Computed values

- C10H18O3 (P-1): r2SCAN+rVV10 bulk modulus 13 GPa
- Sr4AuZn (P4/mmm): r²SCAN bulk modulus 22 GPa
- NaLiPo (P4/nmm): r2SCAN+rVV10 bulk modulus 23 GPa
- cubic Mg2Si: r²SCAN bulk modulus 58 GPa; vs observed: bulk modulus 55 GPa
- K3Ta3O6(BO3)2 (P-62m): r²SCAN bulk modulus 166 GPa
- LaAgMo2O8 (I-4): r²SCAN bulk modulus 82 GPa
- SmB6O8[B(OH)3](OH)5 (P-1): r2SCAN+rVV10 bulk modulus 41 GPa
- VMoCoPt (Pmmm): r²SCAN bulk modulus 240 GPa
- Ca3Ni2Zn9 (Immm): r²SCAN bulk modulus 67 GPa
- Zr3Al4C6 (R-3m): r²SCAN bulk modulus 199 GPa
- SmIrSb (Pnma): r²SCAN bulk modulus 131 GPa
- Ni2NbAl (P63/mmc): r²SCAN bulk modulus 196 GPa